r²SCAN predicts that a free-standing (110) nanofilm (thickness 1.21 nm) of elemental rhodium (Rh) [Fm-3m, no. 225] (9 atomic layers thick, top surface covered by an ordered chlorine overlayer at 9.8 atoms nm⁻², T = 300 K, current ∥ [1-10]) (remark: not checked against measurements; magnetic here, unlike the bulk, perhaps spuriously; functionals differ widely on its moments; the adsorbed atoms are so close that they probably repel and overlap) has a width-normalized ballistic conductance of 23.5 G₀/nm, a conductance per unit cross-section in the ballistic limit of 1.51 ×10¹⁵ S/m², a ballistic conductance per area normalized to the bulk value of 0.651, a σ/σ_bulk (same constant τ) of 0.510, a ratio of majority-spin to total ballistic conductance of 53 % and a G_bal/G_bal,clean along the same crystal direction of 0.904.
RPBE on rescaled r2SCAN geometries predicts that a free-standing 1.09 nm thick (110) film of Ir [Fm-3m] (8 atomic layers, with 9.5 H atoms/nm² adsorbed in an ordered layer on the top face, 300 K, current along [1-10]) (remark: not checked against measurements) has a width-normalized ballistic conductance of 22.6 G₀/nm, a conductance per unit cross-section in the ballistic limit of 1.59 ×10¹⁵ S/m², a ballistic conductance per area normalized to the bulk value of 0.800 and a σ/σ_bulk (same constant τ) of 0.535.
r²SCAN gives a free-standing (110) nanofilm (thickness 0.67 nm) of molybdenum (Mo) [Im-3m, no. 229] (3-atomic-layer film with current flowing along [001] at 300 K) (remark: not checked against measurements) a ballistic conductance per unit width for a Fermi level shift of -0.2 eV of 14.4 G₀/nm, a ballistic conductance per unit width for a Fermi level shift of -0.1 eV of 13.1 G₀/nm, a ballistic conductance per unit width for a Fermi level shift of +0.1 eV of 13.6 G₀/nm and a ballistic conductance per unit width for a Fermi level shift of +0.2 eV of 14.1 G₀/nm.
PBEsol + non-self-consistent spin-orbit coupling on rescaled r2SCAN geometries predicts that a free-standing (100) nanofilm (thickness 1.94 nm) of ruthenium monoaluminide (RuAl) [Pm-3m, no. 221] (13-atomic-layer slab, Al termination on both surfaces, 300 K, current ∥ [011]) (remark: not checked against measurements) has a width-normalized ballistic conductance of 25.2 G₀/nm, a conductance per unit cross-section in the ballistic limit of 1.01 ×10¹⁵ S/m², a ballistic conductance per area normalized to the bulk value of 0.755 and a σ/σ_bulk (same constant τ) of 0.747.
r²SCAN gives a free-standing 0.83 nm thick (111) film of Cu [Fm-3m] (4 atomic layers, 300 K, current along [1-21]) (remark: not checked against measurements) a width-normalized ballistic conductance of 12.2 G₀/nm, a conductance per unit cross-section in the ballistic limit of 1.15 ×10¹⁵ S/m², a ballistic conductance per area normalized to the bulk value of 1.02 and a σ/σ_bulk (same constant τ) of 0.982.
r²SCAN predicts that a free-standing (10-10) nanofilm (thickness 1.17 nm) of elemental ruthenium (Ru) [P6₃/mmc, no. 194] (10-layer slab, Ru-terminated on both sides with an as-cut outer interlayer spacing of 0.78 Å, ordered O adlayer on the top surface at 8.7 atoms/nm², transport along [0001] at 300 K) (remark: not checked against measurements; magnetic here, unlike the bulk, perhaps spuriously; functionals differ widely on its moments) has a ballistic conductance per unit width for a Fermi level shift of -0.2 eV of 13.1 G₀/nm, a ballistic conductance per unit width for a Fermi level shift of -0.1 eV of 13.6 G₀/nm, a ballistic conductance per unit width for a Fermi level shift of +0.1 eV of 12.1 G₀/nm and a ballistic conductance per unit width for a Fermi level shift of +0.2 eV of 12.3 G₀/nm.
r²SCAN gives a free-standing 1.11 nm thick (0001) film of MoP [P-6m2] (7 atomic layers, both faces Mo-terminated, with 5.5 N atoms/nm² adsorbed in an ordered layer on the top face, 300 K, current along [11-20]) (remark: not checked against measurements) a ballistic conductance per unit width for a Fermi level shift of -0.2 eV of 7.22 G₀/nm, a ballistic conductance per unit width for a Fermi level shift of -0.1 eV of 6.30 G₀/nm, a ballistic conductance per unit width for a Fermi level shift of +0.1 eV of 5.84 G₀/nm and a ballistic conductance per unit width for a Fermi level shift of +0.2 eV of 4.77 G₀/nm.